InTa₃ in P4/mmm | PET-MAD-S 1.6 (machine-learned potential) | Voigt–Reuss–Hill shear modulus: 60.80 GPa | Hill Young's modulus E_H: 159.7 GPa | stiffness matrix element C11: 186.6 GPa | stiffness matrix element C12: 112.2 GPa | stiffness matrix element C13: 120.2 GPa | stiffness matrix element C33: 212.2 GPa